N on O's site in amorphous InGaZnO4 of low density (4.75 g/cm³), charge -1, as a nitride ion, with N bonded to Ga at 1.83 Å, Zn at 1.88 Å, Zn at 2.00 Å, In at 2.38 Å; r²SCAN (remark: a learned potential made the glass); harmonic wavenumber of the highest localised defect vibration (host immobilised): 760 cm-1; AIM charge q(N) of that atom: -1.55 e